Calculated properties

| crystal | space group | theory | remark | formation energy [eV per atom] | experiment |
|---|---|---|---|---|---|
| B2 O6 Si1 Zn1 | R3̄ | r2SCAN | - | -2.5 | - |
| Mn3 Nb2 Pd1 | P6₃/mmc | r2SCAN-L | doubtful: it includes the strain energy of another functional's geometry | -0.1 | - |
| H6 Rb3 Rh1 | Fm3̄m | PBEsol | - | -0.3 | - |
| Rb2Au6SnSi | R3m | PET-OMat-S (machine-learned potential) | - | -0.3 | - |
| C₇H₈N₄S | P2₁ | r2SCAN+D3(BJ) | - | -0.1 | - |
| Ba1 F1 Ga1 Si1 | P4/nmm | HSE06 | doubtful: it includes the strain energy of another functional's geometry | -1.7 | - |
| Al2 Cu2 Ni1 Pt1 Ti2 | P4̄m2 | r2SCAN | - | -0.6 | - |
| Al6 Ni1 Ru3 | Amm2 | r2SCAN | doubtful: it includes the strain energy of another functional's geometry | -0.7 | - |
| Hf2 Rh3 Y2 | R3̄m | SevenNet-0 (machine-learned potential) | - | -0.7 | - |
| Hf2 S10 Sn3 | C2/m | MS-PBEl | doubtful: it includes the strain energy of another functional's geometry | -0.8 | - |
| palladium silicide | Fm3̄m | vdW-DF3-opt1 | - | -0.6 | Pd2Si (P-62m): formation enthalpy = -240 kJ/mol (298 K) |
| Cu4 Pt3 | R3m | PET-OMat-S (machine-learned potential) | - | -0.1 | - |
| copper pyrophosphate | P2₁/c | PBEsol | - | -1.7 | - |
| Au1 In1 Sb1 | F4̄3m | SevenNet-0 (machine-learned potential) | - | -0.1 | - |
| NOF | P212121 | rVV10 | - | -0.6 | - |
| GaSe | Fm-3m | HSE06 | doubtful: it includes the strain energy of another functional's geometry | -0.4 | GaSe (phase not stated): formation enthalpy = -146.4 kJ/mol (298 K) |
| Pb7 Se6 Te1 | R3m | MACE-MPA-0 (machine-learned potential) | - | -0.4 | - |
| C5 Ta1 Zr4 | I4/m | BEEF-vdW | - | -0.9 | - |
| Ac1 Cl4 K1 | Imma | HSE06 | - | -2.5 | - |
| Co8 Ge1 | I4/mmm | PBEsol | - | 0.0 | - |
| NdGaO3 | Pm-3m | PBEsol | - | -2.6 | - |
| CaPbCl4 | C2/m | LDA | doubtful: it includes the strain energy of another functional's geometry | -1.9 | - |
| Na2NiCl5 | I4mm | LDA | doubtful: it includes the strain energy of another functional's geometry | -1.2 | - |
| CdHg7Te8 | R3m | r2SCAN | - | -0.2 | - |